ZrNi3H4 in P63mc
functional: r2SCAN
formation energy per atom: -0.24 eV/atom